{"compound": "c-In2O3", "system": "nitrogen dopant on an oxygen site complexed with a gallium dopant on an indium site, charge +3, spin 1, on the In site with 6 O at a mean 2.19 Å, about C1 symmetry, nucleus: In with 6 O at 2.09 to 2.48 Å, 3.36 Å from the atom with the most spin", "method": "DD-PBE0 on HSE06 geometries", "remark": "the ground state is unsure", "quadrupole coupling eQVzz/h of ¹¹⁵In [MHz]": 293, "net spin on the atom (in its Voronoi cell) [electrons]": 0.006}
{"compound": "InGaZnO4", "space_group": "P2/m, no. 10", "system": "tungsten dopant on an indium site complexed with a lithium dopant on a zinc site, Ga and Zn ordered in rows, charge +1, spin 1/2, on the In site with 6 O at a mean 2.19 Å, about C1 symmetry, nucleus: In with 6 O at 2.14 to 2.26 Å, 3.34 Å from the atom with the most spin", "method": "PBEsol on HSE06 geometries", "remark": "sensitive to the k-mesh", "quadrupole coupling eQVzz/h of ¹¹⁵In [MHz]": 150, "net spin on the atom (in its Voronoi cell) [electrons]": 0.025}